Calculated properties

## orthorhombic BaGa₂B₂O₇ in Cmcm
DFT (r2SCAN) results
D_calc: 4.59 g cm⁻³
signed distance to the hull of all other phases (positive above): -7 meV atom⁻¹
cohesive energy (E_coh): 5.90 eV atom⁻¹

## monoclinic AuGe₂As₃ in Cc
r2SCAN+rVV10 results
D_calc: 6.70 g cm⁻³
signed distance to the hull of all other phases (positive above): 109 meV atom⁻¹
cohesive energy (E_coh): 3.50 eV atom⁻¹
electronic DOS g(EF): 0.09 per eV per atom

## 3R-molybdenum diselenide in R3m
DFT (r2SCAN) results
D_calc: 6.46 g cm⁻³
signed distance to the hull of all other phases (positive above): -241 meV atom⁻¹
cohesive energy (E_coh): 4.31 eV atom⁻¹
experiment: MoSe2 (2H, P63/mmc): density 6.9 g/cm³; MoSe2 (P63/mmc): cohesive energy 4.55 eV per atom (heats of formation)

## monoclinic ordered As₂Te₂.₅Se₀.₅ in Cm
r2SCAN+rVV10 results
D_calc: 6.11 g cm⁻³
signed distance to the hull of all other phases (positive above): 26 meV atom⁻¹
cohesive energy (E_coh): 2.75 eV atom⁻¹

## rhombohedral TiNb₃O₆ in R3̄
DFT (r2SCAN) results
D_calc: 5.37 g cm⁻³
signed distance to the hull of all other phases (positive above): -53 meV atom⁻¹
cohesive energy (E_coh): 6.89 eV atom⁻¹

## tetragonal ordered Cd₀.₈Zn₀.₂Te in I4̄m2
r2SCAN+rVV10 results
D_calc: 5.76 g cm⁻³
signed distance to the hull of all other phases (positive above): 8 meV atom⁻¹
cohesive energy (E_coh): 2.46 eV atom⁻¹

## tetragonal ordered GaSb₀.₅P₀.₅ in P4̄m2
r2SCAN+rVV10 results
D_calc: 5.05 g cm⁻³
signed distance to the hull of all other phases (positive above): 77 meV atom⁻¹
cohesive energy (E_coh): 3.39 eV atom⁻¹

## tetragonal W₃Ge₄ in I4/mmm
DFT (r2SCAN) results
D_calc: 13.22 g cm⁻³
signed distance to the hull of all other phases (positive above): 118 meV atom⁻¹
cohesive energy (E_coh): 5.51 eV atom⁻¹
electronic DOS g(EF): 0.19 per eV per atom

## orthorhombic BaGaBi₂ in Cccm
r2SCAN+rVV10 results
D_calc: 7.99 g cm⁻³
signed distance to the hull of all other phases (positive above): 89 meV atom⁻¹
cohesive energy (E_coh): 3.14 eV atom⁻¹
electronic DOS g(EF): 0.43 per eV per atom

## orthorhombic CaNi₅Si₃ in Pnma
DFT (r2SCAN) results
D_calc: 6.00 g cm⁻³
signed distance to the hull of all other phases (positive above): 12 meV atom⁻¹
cohesive energy (E_coh): 4.96 eV atom⁻¹
electronic DOS g(EF): 0.44 per eV per atom

## rhombohedral PbY₄Ti₃O₁₄ in R3̄m
DFT (r2SCAN) results
D_calc: 5.75 g cm⁻³
signed distance to the hull of all other phases (positive above): 13 meV atom⁻¹
cohesive energy (E_coh): 6.63 eV atom⁻¹

## Zr9Cu2Bi6 in P312, no spin
r2SCAN+rVV10 results
D_calc: 9.52 g cm⁻³
cohesive energy (E_coh): 5.03 eV atom⁻¹
electronic DOS g(EF): 0.54 per eV per atom

## orthorhombic bismuth tungstate in Aea2
DFT (r2SCAN) results
D_calc: 9.23 g cm⁻³
signed distance to the hull of all other phases (positive above): -44 meV atom⁻¹
cohesive energy (E_coh): 5.13 eV atom⁻¹
experiment: Bi2WO6 (Pca21): density 9.5 g/cm³

## tetragonal LiNiNbO₄ in P4₃22
r2SCAN+U results
D_calc: 4.87 g cm⁻³
signed distance to the hull of all other phases (positive above): 45 meV atom⁻¹

## orthorhombic Ba₂NbF₈ in Pnma
DFT (r2SCAN) results
D_calc: 5.39 g cm⁻³
signed distance to the hull of all other phases (positive above): -20 meV atom⁻¹
cohesive energy (E_coh): 5.45 eV atom⁻¹

## CdZn2S3 in Cc
r2SCAN+rVV10 results
D_calc: 4.46 g cm⁻³
signed distance to the hull of all other phases (positive above): 9 meV atom⁻¹
cohesive energy (E_coh): 3.22 eV atom⁻¹

## orthorhombic BaGaN in Cmcm
r2SCAN+rVV10 results
D_calc: 5.48 g cm⁻³
signed distance to the hull of all other phases (positive above): 55 meV atom⁻¹
cohesive energy (E_coh): 4.04 eV atom⁻¹
electronic DOS g(EF): 0.23 per eV per atom

## monoclinic SrSnGeO₅ in C2/c
DFT (r2SCAN) results
D_calc: 5.50 g cm⁻³
signed distance to the hull of all other phases (positive above): -21 meV atom⁻¹
cohesive energy (E_coh): 5.19 eV atom⁻¹

## orthorhombic BiSc₃Te₂ in Cmcm
DFT-PBEsol results
D_calc: 6.53 g cm⁻³
signed distance to the hull of all other phases (positive above): -3 meV atom⁻¹
electronic DOS g(EF): 0.58 per eV per atom

## Hf3ZrC2 in R-3m
DFT (r2SCAN) results
D_calc: 10.87 g cm⁻³
signed distance to the hull of all other phases (positive above): 44 meV atom⁻¹
cohesive energy (E_coh): 7.40 eV atom⁻¹
electronic DOS g(EF): 0.57 per eV per atom

## hexagonal YRu₃B₂ in P6/mmm
r2SCAN+rVV10 results
D_calc: 8.82 g cm⁻³
signed distance to the hull of all other phases (positive above): -1 meV atom⁻¹
cohesive energy (E_coh): 6.67 eV atom⁻¹
electronic DOS g(EF): 0.59 per eV per atom

## LaLuIr4 in F-43m
DFT (r2SCAN) results
D_calc: 16.43 g cm⁻³
signed distance to the hull of all other phases (positive above): 59 meV atom⁻¹
cohesive energy (E_coh): 6.91 eV atom⁻¹
electronic DOS g(EF): 0.46 per eV per atom

## trigonal Sb₄SiSe₇ in P3̄m1
HSE06+D3 results
D_calc: 6.08 g cm⁻³
signed distance to the hull of all other phases (positive above): 118 meV atom⁻¹

## cubic Ac₂InTe in Fm3̄m
DFT (r2SCAN) results
D_calc: 8.25 g cm⁻³
signed distance to the hull of all other phases (positive above): 330 meV atom⁻¹
cohesive energy (E_coh): 3.81 eV atom⁻¹
electronic DOS g(EF): 1.22 per eV per atom

## orthorhombic KPtSb₂ in Cmcm
r2SCAN+rVV10 results
D_calc: 7.30 g cm⁻³
signed distance to the hull of all other phases (positive above): 64 meV atom⁻¹
cohesive energy (E_coh): 3.64 eV atom⁻¹
electronic DOS g(EF): 0.35 per eV per atom

## monoclinic LaBi₃S₆ in P2₁/m
r2SCAN+rVV10 results
D_calc: 6.13 g cm⁻³
signed distance to the hull of all other phases (positive above): 3 meV atom⁻¹
cohesive energy (E_coh): 4.01 eV atom⁻¹

## tetragonal RbFe₂P₂ in I4/mmm
revTPSS results
D_calc: 4.67 g cm⁻³
electronic DOS g(EF): 0.67 per eV per atom

## trigonal BiInTe in P3̄m1
hybrid DFT (HSE06) results
D_calc: 6.60 g cm⁻³
signed distance to the hull of all other phases (positive above): 27 meV atom⁻¹

## orthorhombic SrCu₂O₃ in Cmmm
DFT (r2SCAN) results
D_calc: 5.51 g cm⁻³
signed distance to the hull of all other phases (positive above): 8 meV atom⁻¹
cohesive energy (E_coh): 4.56 eV atom⁻¹

## tetragonal La₂InO₂ in I4/mmm
DFT (r2SCAN) results
D_calc: 5.93 g cm⁻³
signed distance to the hull of all other phases (positive above): 20 meV atom⁻¹
cohesive energy (E_coh): 5.85 eV atom⁻¹

## Ca3AlSb3 in Pnma
DFT (r2SCAN) results
D_calc: 4.09 g cm⁻³
signed distance to the hull of all other phases (positive above): -16 meV atom⁻¹
cohesive energy (E_coh): 3.52 eV atom⁻¹
experiment: density 4.14 g/cm³ (orthorhombic, calculated from X-ray cell)

## triclinic MgV₅O₁₀ in P1
r2SCAN+U+rVV10 results
D_calc: 4.21 g cm⁻³
signed distance to the hull of all other phases (positive above): 74 meV atom⁻¹